First-principles data

| crystal | space group | system | method | remark | result |
|---|---|---|---|---|---|
| Co2B | I4/mcm | dilute Au solute | DFT-r2SCAN | it replaces Co | E_sol at the solubility limit 2.39 eV; change in volume on solute incorporation 7.8 Å³ per solute atom |
| magnesium manganese iodide (MgMn2I6) | C2/m | - | r2SCAN+U+rVV10 | - | layer exfoliation energy 12.4 meV/Å²; energy cost per atom of exfoliating a layer 62 meV atom⁻¹; single-layer ionization energy (IE) 6.23 eV |
| anatase TiO2 | I41/amd | N on O's site next to Y on Ti's site | DFT-r2SCAN | N_O–Y_Ti(+4) has rearranged away from the named sites; N_O–Y_Ti(+4) may not be converged; the host may rearrange around N_O–Y_Ti(+4) | metastable charge-state transition level (+5/+4) referenced to the VBM 0.05 eV; metastable charge-state transition level (+4/+3) referenced to the VBM 1.32 eV |
| BaLa2In2O7 | P42/mnm | K on Ba's site | r2SCAN with HSE06 band edges | further charges may be stable | no. of unpaired electrons for defect charge 0 1; no. of unpaired electrons for defect charge -1 0.00 |